Calculated properties

Within rev-vdW-DF2, a neutral tellurium monovacancy (site 3 of 3) in monoclinic Cd$_8$S$_5$Te$_3$ [Cm] (32-atom cell, from the pure elements) (remark: doubtful: it includes the strain energy of another functional's geometry) is found to have a defect formation energy of 1.84 eV. A neutral In vacancy (next to 8 Hf and 4 In) in Hf5In3 [Cmmm] (32-atom cell, In-rich) was studied in r2SCAN+SOC (remark: doubtful: it includes the strain energy of another functional's geometry), where its defect formation energy equals 2.16 eV. Within MACE-MPA-0 (machine-learned potential), a neutral bismuth monovacancy in trigonal RbGaBiH [P3m1] (36-atom cell, from the pure elements) is found to have a defect formation energy of 1.90 eV. A neutral copper interstitial in rhombohedral BaIrRhCu [R3m] (32-atom cell, from the pure elements) was studied in PET-OMat-S (machine-learned potential), where its defect formation energy equals 1.00 eV. Within PBEsol, a neutral fluorine monovacancy (site 3 of 3) in monoclinic InCrGaF$_6$ [C2] (27-atom cell, from the pure elements) is found to have a defect formation energy of 3.98 eV. A neutral interstitial lithium atom in rhombohedral LaY$_3$O$_6$ [R3] (30-atom cell, from the pure elements) was studied in r2SCAN, where its defect formation energy equals 1.60 eV. A neutral Sb vacancy (4-fold site) in MgLaSb2 [P4/nmm] (32-atom cell, from the pure elements) was studied in r2SCAN+SOC (remark: doubtful: it includes the strain energy of another functional's geometry), where its defect formation energy equals 2.90 eV. A neutral Sb-on-Al antisite (next to 2 As and 2 Sb) in Al3AsSb2 [I-4m2] (54-atom cell, from the pure elements) was studied in r2SCAN+D3(BJ), where its defect formation energy equals 2.10 eV.